Within mBJ, BiFe2AlO6 (R3) is found to have a net spin moment of 0.00 μB per atom.

h-Al2Ti ((001) plane strained biaxially by +0.75%) was studied in EAM (force field), where its strain energy per atom equals 0.398 meV per atom and its half-trace of the in-plane stress tensor (compression negative) equals 0.490 GPa.

A sheet of MoHfS4 (on the lattice of MoReS4) was studied in DFT-LDA, where its work function φ equals 6.23 eV.

Within GGA-PBE, orthorhombic ordered Mg0.25Zn0.75Se (Pmm2) is found to have a hole eff. mass (directional harmonic avg.) of 0.283 m₀, a shear modulus (VRH average) of 23.58 GPa, a VRH Young's modulus of 61.71 GPa, a VRH Poisson's ratio of 0.308 and an aggregate compressional wave velocity V_P of 4.322 km s⁻¹.

Within SevenNet-l3i5 (machine-learned potential), tetragonal YNaGe2O6 (P4/mmm) is found to have an average volume per atom of 10.8 Å3/atom.

SiO2 (P6222) (+3% biaxial strain in the (11-20) plane, other dimensions held) was studied in non-SCC DFTB (tight binding), where its strain energy per atom equals 23.97 meV per atom and its half-trace of the in-plane stress tensor (compression negative) equals 9.341 GPa.

Cu2GaN2I (I-4m2) (on the lattice of Cu2AlN2I) was studied in BLYP, where its electronic DOS in a window of about ±0.2 eV centered on the Fermi energy equals 0.432 states/eV per atom.

MoRuSe2Te2 (P2/m) was studied in MACE-MPA-0 (machine-learned potential), where its average volume per atom equals 21.7 Å3/atom.

Within revPBE, Co2NiIn (I4/mmm) is found to have a net spin moment of 0.82 μB per atom.

ZnB4Ge (Pmmm) (at 6 GPa) was studied in GGA-PBEsol, where its average volume per atom equals 9.1 Å3/atom.

L10 CuAu ((001) plane strained biaxially by +2%, remaining dimensions unchanged) was studied in EAM (force field) (remark: doubtful: it relaxed to a cell whose proportions differ from the given one's by over 8%), where its lowest optical-branch frequency at the BZ center (negative for an imaginary mode) equals 131.3 cm⁻¹.

hcp Au (P6_3/mmc) was studied in MACE-MPA-0 (machine-learned potential), where its compression modulus equals 136 GPa. In experiments on Au (Fm-3m), the bulk modulus is 173.2 GPa (300 K).

trigonal Sn2GeSeTe2 (P3m1) was studied in PBEsol0 (remark: doubtful: the step to a band edge, which was taken from another method's bands, may not hold here), where its computed minimum direct band gap equals 0.781 eV.

monoclinic Ni2Pd2GeSi3 (Pm) (shear strain of +4.5% between the [010] and [100] directions) was studied in GGA-PBE, where its ⟨d_NN⟩ equals 2.352 Å, its minimum first-shell coordination distance d_min of Pd equals 2.404 Å and its distance from Pd to its farthest first-shell neighbor equals 2.905 Å.

Within DFT-LDA, GeSiO4 (P21) (remark: doubtful: it includes the strain energy of another functional's geometry) is found to have an E_form of -2.41 eV atom⁻¹.

rock-salt MgSe was studied in SCAN, where its average volume per atom equals 20.3 Å3/atom.